At the PBEsol level, rhombohedral Lu$_{2}$C (space group R-3m, no. 166) shows a density of states within about 0.2 eV of the Fermi energy of 0.763 states/eV per atom, a Fermi velocity averaged over the Fermi surface of 2.281 10⁵ m/s, a shear modulus (VRH average) of 39.06 GPa, an isotropic Young's modulus in the Voigt–Reuss–Hill (VRH) scheme of 99.69 GPa, an elastic stiffness constant C$_{11}$ of 175.5 GPa and an elastic stiffness constant C$_{12}$ of 53.40 GPa.
At the SCAN level, orthorhombic Ta$_{3}$B$_{4}$ (space group Immm, no. 71) (+1.2% biaxial strain in the (001) plane) shows a calculated bandgap of 0.00 eV.
According to SCAN+rVV10, tetragonal CsRb$_{2}$IrO$_{4}$ (space group I-4m2, no. 119) (remark: doubtful) has a hole effective mass (harmonic mean over directions) of 5.342 m_0.
At the MACE-MPA-0 (machine-learned potential) level, monoclinic V$_{8}$CrMn (space group C2/m, no. 12) shows a B$_{0}$ of 208 GPa.
According to HSEsol, trigonal TiZr$_{3}$SSe$_{7}$ (space group P3m1, no. 156) (+1.2% biaxial strain in the (0001) plane) has a calculated min. direct gap of 0.898 eV.
According to PET-OMat-S (machine-learned potential), monoclinic PbCd$_{2}$HgSe$_{4}$ (space group C2, no. 5) has a ΔE relative to the I-42m configuration of 0.922 meV atom⁻¹.
According to r2SCAN+D3(BJ), triclinic C$_{8}$H$_{5}$ClN$_{4}$ (space group P-1, no. 2) (-0.5% biaxial strain in the (001) plane) has a calculated bandgap of 2.88 eV.
According to r2SCAN, La2TiGeO7 (space group Cmc21) has an effective mass of electrons of 2.96 m_0.
At the LDA level, hexagonal Hf$_{4}$AuHgC$_{2}$ (space group P-6m2, no. 187) (remark: doubtful: it includes the strain energy of another functional's geometry) shows a formation energy per atom of -0.73 eV per atom.
At the HSE06 level, rhombohedral TlCrF$_{6}$ (space group R-3, no. 148) (+0.75% biaxial strain in the (0001) plane) shows a maximum local spin moment of 2.562 μ_B.
According to LDA, Mn2Au3 (space group I4/mmm) (+3% biaxial strain in the (001) plane, other dimensions held) has a magnetic moment of 1.59 μ_B/atom.
At the MGGAC level, rhombohedral C$_{3}$H$_{12}$AlN (space group R3m, no. 160) shows a calculated min. direct gap of 6.470 eV.
According to PBEsol, Ba2CrNbO6 (space group Fm-3m) (remark: not the ground state) has a Debye temperature (elastic) of 564.7 K.
According to HSE06, rhombohedral La$_{2}$OSeF$_{2}$ (space group R-3m, no. 166) (at 16 GPa) has a calculated bandgap of 4.08 eV.
At the PBEsol level, A15 Ta$_{3}$Sb shows a formation energy per atom of -0.16 eV per atom.
At the HSE06 level, orthorhombic Mo$_{2}$Pd$_{2}$GeSi (space group Pmc2$_{1}$, no. 26) shows a density of states within about 0.4 eV of the Fermi energy of 0.466 states/eV per atom.